crystal	space group	system	theory	vacuum work function [eV]
Cu8In	I4/mmm	(110) surface, 11.0 Å thin film	r2SCAN+SOC	4.43
MgGa	Cmcm	(100) surface, 9.8 Å thin film	r2SCAN meta-GGA	3.96